At the r2SCAN+rVV10 level, a Pt atom (in C8H13Pt; bonded to 3 C, and to 3 Mo of the surface) of the adsorbed product of the step Pt(MeCp)Me3 → Pt(MeCp)Me2* + Me* on clean (110) surface of molybdenum (adsorption density 0.89 nm⁻²) (remark: the product may have lower forms) shows a shortest bond length Pt-C of 2.10 Å, a longest bond length Pt-C of 2.14 Å, a shortest bond length Pt-Mo (to the surface) of 2.64 Å, a longest bond length Pt-Mo (to the surface) of 2.74 Å and a height above the adsorbate-free surface's top heavy atom of 2.2 Å.